According to HSE06-D3(BJ)//r2SCAN+rVV10, the reaction Si-O-H* + SiH3(NiPr2) → Si-O-SiH3* + HNiPr2 (next cycle's ligand exchange; following O-H* + SiCl4 → O-SiCl3* + HCl and then O-SiCl3* + H2O → O-SiCl2(OH)* + HCl and then O-SiCl2(OH)* + H2O → O-SiCl(OH)2* + HCl and then O-SiCl(OH)2* + H2O → O-Si(OH)3* + HCl; the grafted Si is bonded to one O of the surface) on α-cristobalite SiO2(101) surface with 4.9 single silanol groups/nm² (periodic cell with a 1.63 nm² cross section) (remark: r2SCAN+rVV10 missed its lab check on barriers; a higher saddle may lie on the way; a lower path may exist; the by-product is still bonded; the saddle covers only part of the step) has a reverse barrier (from the adsorbed products) of 0.21 eV.